Calculated properties

Ag2Cu3Al5 in C2/m / DFT (PBE) / mean distance from Ag to its 11 nearest neighbours 2.762 Å